First-principles data

With r2SCAN, we obtain for a N_P-Te_P pair in cubic GaP (defect charge +1, Cs point symmetry) a mean bond length d_N–Ga from the defect N to its 4 nearest Ga atoms (64-atom host supercell, 1×1×1 k-mesh) of 2.058 Å and a total spin magnetic moment of 0 Bohr magnetons.